- Ce-substituted anatase TiO2 (3 Ce on Ti sites per 8 formula units), single stress-free SQS cell, P1: r2SCAN+rVV10 (remark: not checked against measurements; the anatase cell is probably only metastable; the anatase cell is partly reconstructed; functionals give different forms of the anatase cell; the relaxation didn't fully converge) effective number of nearest neighbors around Ti 4.9, largest deviation of Ti from its ideal lattice site 1.03 angstrom, largest deviation of O from its ideal lattice site 1.59 angstrom
- Ti-substituted ZrO2 with the tetragonal P42/nmc structure and an Ti cation fraction of 6.25%, epitaxially strained to the (111) plane of the polar phase at -3% biaxial strain, in its own lowest-energy orientation, single Zr30Ti2O64 SQS: r2SCAN+rVV10 (remark: the tetragonal cell is distorted, and is tetragonal only on average) effective coordination number around Ti 4.5, average bond length of Ti 1.909 angstrom, effective coordination number around Zr 6.4, average bond length of Zr 2.133 angstrom, effective coordination number around O 3.1, average bond length of O 2.116 angstrom
- titanium-doped ZrO2, monoclinic P21/c polymorph, 3.12% cation-site doping, zero pressure, one Zr31TiO64 SQS: r2SCAN+rVV10 effective coordination number around Ti 5.8, average bond length of Ti 2.015 angstrom, effective coordination number around Zr 6.7, average bond length of Zr 2.141 angstrom, effective coordination number around O 3.4, average bond length of O 2.137 angstrom
- Ruddlesden-Popper phase Sr2TiO4, coherent (001) epitaxy on SrVO3, no misfit relaxation, film symmetry I4/mmm: r2SCAN+rVV10 (remark: not checked against measurements) effective number of nearest neighbors around Ti 5.9, largest deviation of Ti from its ideal lattice site 0.00 angstrom, largest deviation of O from its ideal lattice site 0.04 angstrom